Calculated properties

HSE06+SOC run on ordered InSe₀.₇₅S₀.₂₅ (space group #186) finished: intrinsic carrier concentration at 600 K = 7.7e+13 cm^-3
DFT (r2SCAN) run on Cs₂Al₂O(AsO₄)₂ (space group #2), at 300 K finished: frequency below which phonons contribute 50% of κL = 46 cm⁻¹